the surface reaction Mo(CH2CHCH2)4(ads) + O(ads) → Mo(CH2CHCH2)3(CH2CHCH)(ads) + OH(ads) on Mo(110) was studied in optB88-vdW//rev-vdW-DF2 (remark: the same calculation in rev-vdW-DF2 missed its lab check), where its activation energy Ea (reference: reactants adsorbed separately) equals 1.28 eV.

Within RPBE//rev-vdW-DF2, the reaction Ru(Me-amd)* + O* → Ru* + CH3NC(CH3)(O)NCH3* on Ru(10-11) (Me-amd: N,N'-dimethylacetamidinate) is found to have an activation energy Ea (reference: reactants adsorbed separately) of 2.30 eV.

conversion of surface-bound cyclo[CCHCHCHCH] to cyclo[CCCHCHCH] by O adatoms, with OH* as co-product, on Rh(211) was studied in RPBE//rev-vdW-DF2, where its activation energy Ea (reference: reactants adsorbed separately) equals 1.71 eV.

Within optB88-vdW//rev-vdW-DF2, the reaction Ir(acac)(CO)2* + H* → Ir(CO)2* + Hacac* on Ir(211) (Hacac: acetylacetone (enol), acac: acetylacetonate) (remark: the same calculation in rev-vdW-DF2 missed its lab check) is found to have an activation energy Ea (reference: reactants adsorbed separately) of 1.91 eV.